Computed values

Task: estimate the DFT (r2SCAN) result for hexagonal Ba4Ca8H21F3 (No. 189).
Answer: modulus of rigidity 28 GPa and Young's modulus (Y) 70 GPa

Q: What does DFT (r2SCAN) give for hexagonal MoGe2 (No. 180)?
A: The modulus of rigidity is 138 GPa and the Young's modulus (Y) is 328 GPa.